DFT results

Task: estimate the DD-PBE0 on HSE06 geometries result for La_Hf-Ta_Hf in monoclinic HfO2 (charge +1, spin 1/2, about C1 symmetry, nucleus: Ta with 7 O at 1.89 to 2.23 Å, part of the defect, 3.91 Å from the atom with the most spin).
Answer: net spin on the atom (in its Voronoi cell) 0.000 electrons

Q: What does PBEsol on HSE06 geometries give for Al_Si-Cl_C in 4H-SiC (4H polytype, charge -1, spin 1/2, on the hexagonal site of C and the quasi-cubic site of Si, about C1 symmetry, nucleus: Si with 3 C at 1.83 to 1.84 Å, 1 Cl at 2.47 Å and 1 Si at 2.63 Å, with the most spin)?
A: The net spin on the atom (in its Voronoi cell) is 0.269 electrons.